| crystal | system | method | remark | infrared intensity (per cell, field normal to the surface) [km/mol] |
|---|---|---|---|---|
| amorphous SiO₂ slab bearing 4.1 OH per square nanometer of surface | band of the O-H stretch of OH bonded to Si (2 modes per cell) at the reacting site before the step O-H* + Si(nPr)(OMe)3 → O-Si(OMe)3* + C3H8, slab model with a cell area of 1.5 nm² | GGA-PBEsol | not checked against measurements; one small patch, and a learned potential made the glass | 67 |